Computed values

With r²SCAN, we obtain for an N dangling bond (backed by two Si and one Ga) near the interface of Si3N4 on the polar faces of Al0.25Ga0.75N (1.5 Å into the amorphous Si3N4 from interface 1, the metal face, (0001), of Al0.25Ga0.75N against Si3N4, total charge 0, reaction: N-H + H′2 → N-H′ + HH′) (remark: one path at one site in one model; only H's modes are counted; not checked against measurements) a zero-point energy contribution to the forward reaction barrier for hydrogen (¹H) of -0.107 eV, a zero-point energy contribution to the forward reaction barrier for deuterium of -0.076 eV, a change in reverse barrier height due to zero-point energy, H case of -0.107 eV, a ΔZPE of the reverse barrier with deuterium of -0.076 eV, a zero-point energy of the products minus that of the reactants, with hydrogen of 0.000 eV and a reaction-energy shift from zero-point motion for ²H of 0.000 eV.
With rev-vdW-DF2, we obtain for *MoCl4 → *MoCl3 + *Cl on C2H5*-precovered Mo(110), 3.6 C2H5* nm⁻² (1.12 nm² cell) (remark: further bonds break past the saddle) a zero-point energy correction to the forward activation energy of -0.03 eV.
With r²SCAN, we obtain for a Si dangling bond back-bonded to three Si atoms near the HfSiO4/Si(001) interface (0.5 Å into the Si from interface 2, the lower (001) face of Si against HfSiO4, total charge -1, reaction: Si-H → H in one of that atom's back bonds) (remark: one path at one site in one model; a carrier stays in the bands, so the reacting atoms have another charge; only H's modes are counted; the same calculation in HSE06 missed its lab check) a zero-point energy contribution to the forward reaction barrier for hydrogen (¹H) of -0.050 eV, a zero-point energy contribution to the forward reaction barrier for deuterium of -0.035 eV, a change in reverse barrier height due to zero-point energy, H case of -0.021 eV, a ΔZPE of the reverse barrier with deuterium of -0.015 eV, a zero-point energy of the products minus that of the reactants, with hydrogen of -0.029 eV and a reaction-energy shift from zero-point motion for ²H of -0.021 eV.
With r²SCAN, we obtain for a near-interfacial V_O center in the SiO2 (amorphous)/β-Ga2O3(-201) stack (1.5 Å into the amorphous SiO2 from interface 1, total charge 0, reaction: among the atoms of Si-Si + HF, a step that breaks Ga-O and F-H and forms Ga-O, Ga-O, Ga-O, Si-H and Si-F) (remark: one path at one site in one model; a more direct path may be much lower; may include a change elsewhere in the stack; more than one step, with one saddle converged; the products have a lower arrangement; only H's modes are counted, with one too many at the saddle; not checked against measurements) a zero-point energy contribution to the forward reaction barrier for hydrogen (¹H) of 0.010 eV, a zero-point energy contribution to the forward reaction barrier for deuterium of 0.007 eV, a change in reverse barrier height due to zero-point energy, H case of 0.046 eV, a ΔZPE of the reverse barrier with deuterium of 0.033 eV, a zero-point energy of the products minus that of the reactants, with hydrogen of -0.036 eV and a reaction-energy shift from zero-point motion for ²H of -0.026 eV.
With r²SCAN, we obtain for a Ge dangling bond (backed by two Si and one Ge) near the interface of SiO2 on relaxed Si0.25Ge0.75(001) (0.9 Å into the Si0.25Ge0.75 from interface 1, total charge 0, reaction: Ge-H + H′2 → Ge-H′ + HH′) (remark: one path at one site in one model; the products have a lower arrangement; only H's modes are counted; the same calculation in HSE06 missed its lab check) a zero-point energy contribution to the forward reaction barrier for hydrogen (¹H) of -0.049 eV, a zero-point energy contribution to the forward reaction barrier for deuterium of -0.035 eV, a change in reverse barrier height due to zero-point energy, H case of -0.110 eV, a ΔZPE of the reverse barrier with deuterium of -0.078 eV, a zero-point energy of the products minus that of the reactants, with hydrogen of 0.061 eV and a reaction-energy shift from zero-point motion for ²H of 0.043 eV.
With r²SCAN, we obtain for an O vacancy near the interface of HfO2/SiO2 on Si0.75Ge0.25(001) strained to Si (0.3 Å into the Si0.75Ge0.25 from interface 1, the upper (001) face of Si0.75Ge0.25 against SiO2, total charge 0, reaction: Si-Si + H2 → Si-H + H-Si) (remark: one path at one site in one model; only H's modes are counted; not checked against measurements) a zero-point energy contribution to the forward reaction barrier for hydrogen (¹H) of -0.041 eV, a zero-point energy contribution to the forward reaction barrier for deuterium of -0.029 eV, a change in reverse barrier height due to zero-point energy, H case of -0.095 eV, a ΔZPE of the reverse barrier with deuterium of -0.067 eV, a zero-point energy of the products minus that of the reactants, with hydrogen of 0.054 eV and a reaction-energy shift from zero-point motion for ²H of 0.038 eV.
Calculations on near-interfacial nitrogen vacancy in the Al2SiO5/GaN(0001) system (6.2 Å into the GaN from interface 2, the N face, (000-1), of GaN against Al2SiO5, total charge +2, reaction: H in the N vacancy → the vacancy + H on a nearby anion) with r²SCAN (remark: one path at one site in one model; the products have a lower arrangement; only H's modes are counted; not checked against measurements) yield a zero-point energy contribution to the forward reaction barrier for hydrogen (¹H) of 0.011 eV, a zero-point energy contribution to the forward reaction barrier for deuterium of 0.008 eV, a change in reverse barrier height due to zero-point energy, H case of -0.157 eV, a ΔZPE of the reverse barrier with deuterium of -0.111 eV, a zero-point energy of the products minus that of the reactants, with hydrogen of 0.168 eV and a reaction-energy shift from zero-point motion for ²H of 0.119 eV.
Calculations on a regular Si-O bond in the near-interface region of SiO2 on the polar surfaces of the 4H polytype of SiC (model 3) (0.2 Å into the amorphous SiO2 from interface 1, the Si face, (0001), of 4H-SiC against SiO2, total charge 0, reaction: Si-O + NH3 → Si-NH2 + H-O) with r²SCAN (remark: one path at one site in one model; the bonds that change differ from those named; only H's modes are counted, with one too many at the saddle; not checked against measurements) yield a zero-point energy contribution to the forward reaction barrier for hydrogen (¹H) of -0.034 eV, a zero-point energy contribution to the forward reaction barrier for deuterium of -0.024 eV, a change in reverse barrier height due to zero-point energy, H case of -0.004 eV, a ΔZPE of the reverse barrier with deuterium of -0.003 eV, a zero-point energy of the products minus that of the reactants, with hydrogen of -0.030 eV and a reaction-energy shift from zero-point motion for ²H of -0.021 eV.
With r²SCAN, we obtain for a Ga dangling bond (backed by three N) near the interface of SiO2 on GaN(1-100) (0.7 Å into the GaN from interface 2, total charge 0, reaction: Ga• + HF → Ga-F + H) (remark: one path at one site in one model; an end point may not be fully relaxed; more than one step, with one saddle converged; only H's modes are counted; not checked against measurements) a zero-point energy contribution to the forward reaction barrier for hydrogen (¹H) of -0.260 eV, a zero-point energy contribution to the forward reaction barrier for deuterium of -0.184 eV, a change in reverse barrier height due to zero-point energy, H case of -0.025 eV, a ΔZPE of the reverse barrier with deuterium of -0.017 eV, a zero-point energy of the products minus that of the reactants, with hydrogen of -0.236 eV and a reaction-energy shift from zero-point motion for ²H of -0.167 eV.
With r²SCAN, we obtain for a Si dangling bond (backed by three C) near the interface of Al2O3 on 4H-SiC(0001) (0.9 Å into the 4H-SiC from interface 1, the Si face, (0001), of 4H-SiC against Al2O3, total charge 0, reaction: Si-H + H′2 → Si-H′ + HH′) (remark: one path at one site in one model; only H's modes are counted; the same calculation in HSE06 missed its lab check) a zero-point energy contribution to the forward reaction barrier for hydrogen (¹H) of -0.095 eV, a zero-point energy contribution to the forward reaction barrier for deuterium of -0.067 eV, a change in reverse barrier height due to zero-point energy, H case of -0.104 eV, a ΔZPE of the reverse barrier with deuterium of -0.074 eV, a zero-point energy of the products minus that of the reactants, with hydrogen of 0.009 eV and a reaction-energy shift from zero-point motion for ²H of 0.006 eV.
With r²SCAN, we obtain for an O vacancy near the interface of SiO2 on Si0.75Ge0.25(001) strained to Si (5.7 Å into the amorphous SiO2 from interface 1, total charge 0, reaction: Si-Si + HCl → Si-Cl + H-Si) (remark: one path at one site in one model; an end point may not be fully relaxed; may include a change elsewhere in the stack; more than one step, with one saddle converged; the reactants have a lower arrangement; only H's modes are counted; not checked against measurements) a zero-point energy contribution to the forward reaction barrier for hydrogen (¹H) of -0.073 eV, a zero-point energy contribution to the forward reaction barrier for deuterium of -0.052 eV, a change in reverse barrier height due to zero-point energy, H case of -0.105 eV, a ΔZPE of the reverse barrier with deuterium of -0.074 eV, a zero-point energy of the products minus that of the reactants, with hydrogen of 0.032 eV and a reaction-energy shift from zero-point motion for ²H of 0.023 eV.